Calculated properties

Within DFT (LDA), the point defect S_Br (site 1 of 2) in Sc4BBr3Cl2 (P-1) (site fraction 1/9) is found to have a D(E) averaged from about 0.4 eV below to about 0.4 eV above E_F of 0.401 states/eV per atom.
Within WC, the point defect Au_Pd in BaPdSnSi2 (I4mm) (site fraction 1/5) is found to have a D(E) averaged from about 0.4 eV below to about 0.4 eV above E_F of 0.329 states/eV per atom.
The point defect V_Si^{×} (4-fold site) in YAlSi2 (P-3m1) (32-site supercell) was studied in MS-B86bl, where its D(E) averaged from about 0.4 eV below to about 0.4 eV above E_F equals 0.317 states/eV per atom.
Within AM05, ScNi2In (Fm-3m) is found to have a D(E) averaged from about 0.4 eV below to about 0.4 eV above E_F of 0.671 states/eV per atom.
Within DFT-r2SCAN, I substituting for Se in Nb3MnSe6 (P6322) (1 in 24) is found to have a D(E) averaged from about 0.4 eV below to about 0.4 eV above E_F of 0.336 states/eV per atom, a spin polarisation near the Fermi level of 37.49 %, a total spin moment m_s of the cell of 18.06 Bohr magnetons and a maximum spin magnetic moment on a single atom of 4.345 Bohr magnetons.
The point defect B_S in NaCl-type scandium monosulfide (B doping level: 12.5%) was studied in DFT-PBEsol, where its D(E) averaged from about 0.4 eV below to about 0.4 eV above E_F equals 0.367 states/eV per atom.
Within BEEF-vdW, the point defect P_N (site 3 of 3) in Ti5NbC3N3 (P3m1) (site fraction 1/12) is found to have a D(E) averaged from about 0.4 eV below to about 0.4 eV above E_F of 0.355 states/eV per atom.
The point defect Cd_Sn in WNi9Sn2 (P4/mmm) (site fraction 1/8) was studied in BEEF-vdW, where its D(E) averaged from about 0.4 eV below to about 0.4 eV above E_F equals 0.743 states/eV per atom.
Within DFT-r2SCAN, the point defect In_Si (site 3 of 5) in Ge2Si5C (P3m1) (site fraction 1/20) is found to have a D(E) averaged from about 0.4 eV below to about 0.4 eV above E_F of 0.113 states/eV per atom.
Nb2FeGa3 (P63/mmc) was studied in HISS, where its D(E) averaged from about 0.4 eV below to about 0.4 eV above E_F equals 0.273 states/eV per atom, its spin polarisation near the Fermi level equals -23.35 % and its maximum spin magnetic moment on a single atom equals 2.731 Bohr magnetons.
Within optPBE-vdW, Zr10IrSb5 (C2) is found to have a D(E) averaged from about 0.4 eV below to about 0.4 eV above E_F of 0.820 states/eV per atom.
Within DFT-r2SCAN, the point defect V_Ta^{×} in TiTaWRu (P4mm) (32-site supercell) is found to have a D(E) averaged from about 0.4 eV below to about 0.4 eV above E_F of 0.641 states/eV per atom.